r²SCAN run on LiCoS2 in P-3m1, no. 164 finished: hole mass (in the ab plane) = 1.3 m_e, hole mass (along c) = 2.2 m_e
r2SCAN+U shifted to the HSE06 gap run on RbMnScF6 in P312, no. 149 finished: refractive index at 589 nm (across c) = 1.43, refractive index at 589 nm (along c) = 1.41
r²SCAN run on Sc6NbAl5 in Immm finished: mean Bader basin volume (Sc) = 12.5 Å³, mean Bader basin volume (Nb) = 27.4 Å³, mean Bader basin volume (Al) = 26.6 Å³
r2SCAN+rVV10 shifted to the HSE06 gap run on CsRbCd2Sb2 in P-3m1, no. 164 finished: refractive index at long wavelengths = 3.21, electronic permittivity = 10.3, refractive index at 589 nm = 3.41, birefringence at long wavelengths = 1.292, birefringence at 589 nm = 1.138, onset of direct absorption at 1 per μm = 0.77 eV